Within r2SCAN+rVV10, RuCdIn2 (space group P42/mnm) is found to have a net magnetic moment μ of 0.15 μ_B/atom.

Within r2SCAN meta-GGA, La3CuGeS7 (space group P63) is found to have a density of 4.68 g/cm^3, a formation energy with respect to competing phases of -56 meV/atom and a cohesive energy Ec of 5.15 eV atom⁻¹.

BaSrNdSbO6 (space group F-43m) was studied in HSE06 hybrid DFT (remark: 4f levels left out), where its theoretical Eg (direct) equals 5.38 eV and its theoretical band gap in the presence of spin-orbit coupling equals 5.38 eV.

NaAg3TiTe4 (space group P-43m) was studied in r2SCAN+rVV10, where its mean atomic volume equals 31.0 Å³ per atom.